First-principles data

Calculations on tantalum oxide phosphate [Pnma, orthorhombic] with an optimally tuned hybrid (PBE-based, with a spin-orbit correction) yield an offset of the lowest direct gap above the band gap, calculated with the optimally tuned hybrid of 0.00 eV.